Q: What does WC give for Cs₂NiF₅ (space group No. 123)?
A: The highest spin moment of any atom is 0.620 Bohr magnetons.

Q: What does AM05 give for Sc₃CoGa₃Ge₂ (space group No. 189) (+1.5% strain applied along the [11̄00] axis)?
A: The DOS within ~0.2 eV of EF is 0.330 states/eV per atom.

Task: estimate the DD-r2SCANH result for Tl₂Ti₂O₇ (space group No. 12) (in the unit cell of In₂Ti₂O₇).
Answer: calculated bandgap energy 3.97 eV

Task: estimate the HSE06+D3 result for C₁₀H₆Se₂ (space group No. 2) (pressurized to 1.5 GPa).
Answer: first-shell Se bond distance (max.) 1.876 Å and volume strain εV -10.28 %

Q: What does PBEsol+DMFT give for PtCoNi₄ (space group No. 47) (in the unit cell of MnCoNi₄)?
A: The max. long-lived d moment (PM state) is 1.198 Bohr magnetons, the max. instantaneous d moment is 1.727 Bohr magnetons and the quasiparticle mass enhancement is 2.216.

Experiment gives Pu2O3 (P-3m1) an ordered moment of 0.85 μB (β, hexagonal La2O3 type, for Pu).
Task: estimate the PBEsol+U result for Pu2O3 (space group P-3m1).
Answer: highest spin moment of any atom 5.088 Bohr magnetons

Q: What does r2SCAN+D3(BJ) give for CH₃N₃O₂Se (space group No. 2) (pressurized to 8 GPa)?
A: The first-shell N bond distance (max.) is 1.227 Å and the volume strain εV is -20.88 %.

Q: What does MACE-MPA-0 (machine-learned potential) give for PtCoGa (space group C2/m)?
A: The bulk modulus B is 175 GPa.

Task: estimate the PBEsol result for Fe₅CoPd₂Ni₂ (space group No. 123) ((001)-plane biaxial strain: +2%).
Answer: cell parameter a 2.649 Å, c 17.02 Å, mass density 9.288 g/cm3, avg. NN distance rNN 2.510 Å, shortest center-to-vertex distance in the Fe coordination polyhedron 2.417 Å and first-shell Fe bond distance (max.) 2.649 Å

Task: estimate the TPSSh result for K₂UF₆ (space group No. 189).
Answer: calculated bandgap energy 2.15 eV

Task: estimate the HSE12s result for Be₅Fe (space group No. 216).
Answer: calculated bandgap energy 0.00 eV

Task: estimate the r2SCAN result for Nb₅Mn₄Ru (space group No. 123).
Answer: DOS within ~0.2 eV of EF 0.411 states/eV per atom

Q: What does PET-OMAD-S (machine-learned potential) give for In₂GaAlAs₄ (space group No. 156)?
A: The V/N is 25.5 Å³ per atom.

Q: What does EAM (force field) give for Pt3Au8 (space group C2/m)?
A: The bulk modulus B is 188 GPa.

Q: What does r2SCAN give for Be₂Zn₅S₇ (space group No. 160) ((0001)-plane biaxial strain: +3%)?
A: The calculated bandgap energy is 3.04 eV.

Task: estimate the WC result for ordered Cs₀.₅K₁.₅S (space group No. 72).
Answer: calculated bandgap energy 2.15 eV